Computed values

corundum-type Ga2O3, potassium in an interstitial position, with the pure elements as reservoirs
functional: HSE06
remark: a lower state may be missing; not checked against measurements
E_form (E_F at midgap): 5.25 eV
most stable charge state with the Fermi level at midgap: 1 e
E_form at the VBM (q = +1): 2.93 eV

gas-phase reaction SiH3(NiPr2) + HF → SiH2F(NiPr2) + H2
functional: transition-state theory on PBE0-D3(BJ)
remark: not checked against measurements; the barrier from the reactants' complex may be much higher
log10(k′/s⁻¹), with k′ the pseudo-first-order rate constant at 100 Pa co-reactant and 200 °C: -8.5
log10(k′/s⁻¹), with k′ the pseudo-first-order rate constant at 100 Pa co-reactant and 300 °C: -6.6
log10(k′/s⁻¹), with k′ the pseudo-first-order rate constant at 100 Pa co-reactant and 400 °C: -5.3

TiF4⁻ + H2O channel of dissociative attachment to TiF4(OH2) in the gas phase
functional: r2SCAN-D4//ωB97X-D3(BJ)
remark: not checked against measurements
0 K thermochemical threshold energy: -0.65 eV

Ru (0001), bare, reaction [C5H6O2]H* + Hf(NEtMe)4 → [C5H6O2]Hf(NEtMe)3* + HNEtMe (Hf(NEtMe)4 = tetrakis(ethylmethylamido)hafnium) at a full inhibitor layer of acetylacetone (enol) (bound by Hacac → C5H7O2* + ½ H2; 2.5 per nm²), less one molecule per cell,, 1.57 nm² cell, gas at 10 Pa
functional: transition-state theory on r2SCAN+rVV10
remark: not checked against measurements; with estimated vibrations
lg(r_net / s⁻¹) per site, competing pathways excluded, T = 150 °C: 4.1
lg(r_net / s⁻¹) per site, competing pathways excluded, T = 250 °C: 3.8
lg(r_net / s⁻¹) per site, competing pathways excluded, T = 350 °C: 2.4